{"compound": "amorphous InGaZnO4 (cooled at 270 K/ps)", "system": "O atom (neighbours Ga at 1.84 Å (which has 4 O), Ga at 2.10 Å (4 O), In at 2.10 Å (5 O); 2.43 Å from the defect) at an O vacancy (charge +1; the missing O was bonded to 2 In and 1 Ga; nearest metals Ga at 2.0 Å, In at 2.3 Å, In at 2.6 Å, Zn at 2.8 Å and In at 3.1 Å)", "method": "DFT (r2SCAN)", "remark": "a learned potential made the glass; this form is never the stable one in HSE06", "net s spin on the atom (in its PAW sphere) [electrons]": 0.008, "net p spin on the atom (in its PAW sphere) [electrons]": 0.034}